First-principles data

With r²SCAN, we obtain for substitutional As on Si sites at the (114)[11̄0] symmetric tilt grain boundary of C11b-WSi₂ (Si substitutional site, 3.5 Å off the boundary plane, 1 solute/0.82 nm²) (remark: not checked against measurements) a segregation energy from a substitutional site in bulk WSi2 (negative if bound) of -0.25 eV.
Calculations on S substituting for W at the coincidence interface of tetragonal WSi2(110) with N-terminated TiN(111) (substituting for W 0.7 Å from the interface plane, one solute atom per 0.71 nm², matched at 4:9 surface cells, rotated by 0.2°, TiN strained by 1.2% and 0.4%) with r²SCAN (remark: not checked against measurements; an idealized interface, with no sites tried inside the TiN; the solute relaxes over 1 Å off that site) yield a segregation energy from a substitutional site in bulk WSi2 (negative if bound) of -3.69 eV.